Calculated properties

formula & space group & case & experiment & theory & remark & result \\
\hline
Sr3Fe3Si2NbO14 & P321 & Ga substituting for Si, 1 in 6 & - & BLYP & not the ground state & calculated max. energy gap near EF 0.609 eV; calculated E_gap (HOMO-LUMO) 0.000 eV \\
hexagonal InGaO3 & P63/mmc & Cr substituting for In, 1 in 6 & undoped InGaO3 (β-Ga2O3 type, C2/m): band gap 3.3 eV (approximate) & r2SCAN0 & doubtful & calculated max. energy gap near EF 4.340 eV \\